First-principles data

DFT (r2SCAN) predicts that AlNi₂V (P4/mmm) (+2% equibiaxial strain in (001), other strain components zero) (remark: without LO-TO splitting) has a maximum zone-center phonon frequency (no LO-TO splitting) of 313 1/cm. PET-OMat-S (machine-learned potential) predicts that Al₆CoWMo (P2) (remark: without LO-TO splitting) has a maximum zone-center phonon frequency (no LO-TO splitting) of 417 1/cm. PET-MAD-S 1.6 (machine-learned potential) gives MoMgO₄ (I4₁/a) (remark: without LO-TO splitting) a maximum zone-center phonon frequency (no LO-TO splitting) of 855 1/cm. MACE-MPA-0 (machine-learned potential) predicts that Zr₄AsSe₅ (C2/m) (remark: without LO-TO splitting) has a maximum zone-center phonon frequency (no LO-TO splitting) of 230 1/cm. PET-OMat-S (machine-learned potential) gives Al₄CoRu₅ (P4/mmm) (remark: without LO-TO splitting) a maximum zone-center phonon frequency (no LO-TO splitting) of 317 1/cm. rVV10 gives C20H13Br2N (P-1) (remark: without LO-TO splitting) a maximum zone-center phonon frequency (no LO-TO splitting) of 3131 1/cm. MACE-MPA-0 (machine-learned potential) predicts that a nanosheet of As₂Se₃ (remark: without LO-TO splitting) has a maximum zone-center phonon frequency (no LO-TO splitting) of 254 1/cm. DFT (r2SCAN) gives Bi₄Ag₂Au (C2/m) (remark: without LO-TO splitting) a maximum zone-center phonon frequency (no LO-TO splitting) of 117 1/cm. PET-OMat-S (machine-learned potential) predicts that MnMg₆As₂ (P-62m) (remark: without LO-TO splitting) has a maximum zone-center phonon frequency (no LO-TO splitting) of 302 1/cm. rVV10 predicts that CuNCO (Cmcm) (remark: without LO-TO splitting) has a maximum zone-center phonon frequency (no LO-TO splitting) of 2071 1/cm. GFN1-xTB (tight binding) predicts that ordered ZrS₁.₅Se₀.₅ (Fmm2) (remark: without LO-TO splitting) has a maximum zone-center phonon frequency (no LO-TO splitting) of 358 1/cm. PET-OMat-S (machine-learned potential) predicts that Ni₂Co₂Ru (C2/m) (remark: without LO-TO splitting) has a maximum zone-center phonon frequency (no LO-TO splitting) of 258 1/cm. DFT (r2SCAN) gives NbRu2Fe (P4/mmm) (remark: without LO-TO splitting) a maximum zone-center phonon frequency (no LO-TO splitting) of 275 1/cm. SevenNet-0 (machine-learned potential) predicts that Ni6Zn2N (P4/mmm) (remark: without LO-TO splitting) has a maximum zone-center phonon frequency (no LO-TO splitting) of 553 1/cm. SevenNet-0 (machine-learned potential) gives Co₅Mn₂ (R-3m) (remark: without LO-TO splitting) a maximum zone-center phonon frequency (no LO-TO splitting) of 513 1/cm. PET-OMat-S (machine-learned potential) predicts that PdCo₂Mn (P3m1) (remark: without LO-TO splitting) has a maximum zone-center phonon frequency (no LO-TO splitting) of 264 1/cm. EAM (force field) predicts that Ni₃Pt₃Fe₂ (Cm) (remark: without LO-TO splitting) has a maximum zone-center phonon frequency (no LO-TO splitting) of 283 1/cm. DFT (PBEsol) gives Mo₅Mn₄Nb (P4/mmm) (remark: without LO-TO splitting) a maximum zone-center phonon frequency (no LO-TO splitting) of 253 1/cm. PET-MAD-S 1.6 (machine-learned potential) gives ZnHg₂CdTe₄ (R3m) (remark: without LO-TO splitting) a maximum zone-center phonon frequency (no LO-TO splitting) of 127 1/cm. SevenNet-0 (machine-learned potential) predicts that Cu₂CdBaP₂ (P-3m1) (remark: without LO-TO splitting) has a maximum zone-center phonon frequency (no LO-TO splitting) of 233 1/cm. rVV10 gives C₆H₂₂Br₄N₂Sn (P-1) (external pressure of 2 GPa) (remark: without LO-TO splitting) a maximum zone-center phonon frequency (no LO-TO splitting) of 3118 1/cm. vdW-DF2 predicts that Mg₆S₅Se (C2/m) (remark: without LO-TO splitting) has a maximum zone-center phonon frequency (no LO-TO splitting) of 343 1/cm. PET-OMat-S (machine-learned potential) predicts that Hf₃Si₂O₁₀ (R-3m) (remark: without LO-TO splitting) has a maximum zone-center phonon frequency (no LO-TO splitting) of 766 1/cm. MACE-MPA-0 (machine-learned potential) gives Al₅Cu₃NiRu (P4mm) (remark: without LO-TO splitting) a maximum zone-center phonon frequency (no LO-TO splitting) of 346 1/cm. DFT (LDA) gives AgMo (Pm-3m) (remark: without LO-TO splitting) a maximum zone-center phonon frequency (no LO-TO splitting) of 179 1/cm. EAM (force field) gives Al₂Co₃Mo₃ (R32) (remark: without LO-TO splitting) a maximum zone-center phonon frequency (no LO-TO splitting) of 311 1/cm. MACE-MPA-0 (machine-learned potential) predicts that Ti4MnAu3 (P4/mmm) (remark: without LO-TO splitting) has a maximum zone-center phonon frequency (no LO-TO splitting) of 213 1/cm. DFT (PBEsol) predicts that Pb2PdO3 (Immm) (remark: without LO-TO splitting) has a maximum zone-center phonon frequency (no LO-TO splitting) of 585 1/cm. MACE-MPA-0 (machine-learned potential) predicts that PuRu2 (P63/mmc) (remark: without LO-TO splitting) has a maximum zone-center phonon frequency (no LO-TO splitting) of 238 1/cm. DFT (LDA) gives Ni₂PbBr₆ (P-31m) (remark: without LO-TO splitting) a maximum zone-center phonon frequency (no LO-TO splitting) of 201 1/cm. PET-MAD-S 1.6 (machine-learned potential) gives CdNa₂SiSe₄ (I-42m) (remark: without LO-TO splitting) a maximum zone-center phonon frequency (no LO-TO splitting) of 427 1/cm. PET-OMat-S (machine-learned potential) gives BiSr₂I (R-3m) (remark: without LO-TO splitting) a maximum zone-center phonon frequency (no LO-TO splitting) of 124 1/cm.